1. CpH adsorbed on bare Ir(111), non-dissociative adsorption, θ = 0.98 nm⁻²: r2SCAN+rVV10 d_min(C_ads-Ir_surf) 2.12 Å, largest C-C bond length change upon adsorption 0.172 Å